Calculated properties

Compound, Space group, Case, expt., Method, Calculated direct band gap [eV]
trigonal Sn3SiO8, P3m1, -, -, PBE, 1.801
indium monotelluride (InTe), -, two-dimensional (2D) nanosheet, -, HSE06@PBE, 1.955
orthorhombic Sc2InN3, Immm, sheared by +4.5% between the [100] and [010] axes, -, HSE06, 2.844
monoclinic HfZrCl8, P2, under biaxial strain of -1.5% in the (001) plane, -, PBE+D3(BJ), 3.597
Cs2SnPbCl6, P4/mmm, +2% biaxial strain in the (001) plane, -, HSE06, 1.849
trigonal calcium nitride hydride (Ca2NH), P-3m1, uniaxial [0001] strain of -1%, -, PBE0, 3.457
rock-salt LiCl, Fm-3m, +1.5% biaxial strain in the (110) plane, "unstrained LiCl (NaCl structure, Fm-3m): band gap 9.3 eV", B3LYP+D3(BJ), 8.199
rhombohedral CuGaPCl, R3m, uniaxial [0001] strain of +1.5%, -, PBE, 1.268